Within r2SCAN, NaVN2 (R3) is found to have a shear modulus G of 32 GPa and an E-modulus of 79 GPa.

Within r2SCAN+rVV10, caesium aluminate (Fd-3m, cubic) is found to have a shear modulus G of 53 GPa and an E-modulus of 137 GPa.

Within r2SCAN, Sc16Ge11Se (P-4, tetragonal) is found to have a shear modulus G of 51 GPa and an E-modulus of 127 GPa.

CsSc3Pt2Sn (I4/mmm) was studied in r2SCAN, where its shear modulus G equals 16 GPa and its E-modulus equals 39 GPa.

Within r2SCAN, Ca3LaFe8As8 (P4/mmm, tetragonal) is found to have a shear modulus G of 24 GPa and an E-modulus of 65 GPa.

BaPa2P4 (I-42d) was studied in PBEsol, where its shear modulus G equals 49 GPa and its E-modulus equals 125 GPa.

NaPd5 (P6/mmm, hexagonal) was studied in r2SCAN, where its shear modulus G equals 52 GPa and its E-modulus equals 137 GPa.

Within r2SCAN+rVV10, GaThTe3 (R-3, rhombohedral) is found to have a shear modulus G of 11 GPa and an E-modulus of 29 GPa.

Within r2SCAN, Pb8Mo7O28(AsO4) (P-4, tetragonal) is found to have a shear modulus G of 25 GPa and an E-modulus of 67 GPa.

Ti13Pt19N6 (Pm-3m, cubic) was studied in r2SCAN, where its shear modulus G equals 99 GPa and its E-modulus equals 262 GPa.

Na2Ge2O5 (P21/c) was studied in r2SCAN, where its shear modulus G equals 27 GPa and its E-modulus equals 67 GPa.

Within r2SCAN, TiCoGe (F-43m, cubic) is found to have a shear modulus G of 64 GPa and an E-modulus of 170 GPa.